compound; symmetry; case; method; remark; result; experimental value
Mg5O4(O2); I4/mmm; -; r2SCAN; -; formation energy per atom -2.50 eV/atom; -
BiThNSe2; P4/nmm; temperature: 300; r2SCAN+rVV10; -; c-axis lattice thermal conductivity at room temperature from the Boltzmann transport equation with r2SCAN 0.58 W m⁻¹ K⁻¹; -
CdSbO2Br; Cmcm; -; r2SCAN; -; volume per atom 18.2 A^3/atom; -
Ti2GaGe3; C2; -; r2SCAN; -; volume per atom 15.9 A^3/atom; -
Cu3In2GaSe6 (001); C2; -; r2SCAN; -; specific surface energy 0.41 J m-2; -
HfNb5Mo6; P-3m1; -; r2SCAN; -; total magnetic moment per atom 0.00 μ_B/atom; -
LiCu2Si3P3S3 (11-23); P31m; -; r2SCAN; may be polar; specific surface energy 0.79 J m-2; -
iron(III) oxide (Fe2O3); C2/m; -; r2SCAN+U; -; compression modulus 163 GPa; Fe2O3 (R-3c): bulk modulus = 206.6 GPa (adiabatic)